First-principles data

Formula	Space group	Case	Functional	Calculated minimum vertical band gap [eV]
As2 B2 Ba1 O7	R32	-	DD-PBE0	6.646
Ba2 H5 Ir1	I4mm	-	N12-SX	0.794
In4Al3P6As	R3m	-	r2SCAN+D3(BJ)-ATM	1.623
KNa2TlBrCl3	Pm	+3% biaxial strain in the (001) plane, other dimensions held	TASK	5.914
HgZn4S5	I-4	-0.8% biaxial strain in the (001) plane	HSE06	2.574
Ba1 F5 La1	C2/c	-	evGW@r2SCAN	12.18
As1 Cl1 O1	P4/nmm	-	LDA	2.247
Al1 As1 H1 Na1	P6$_{3}$mc	-1% uniaxial strain along [11-20]	evGW@r2SCAN	4.233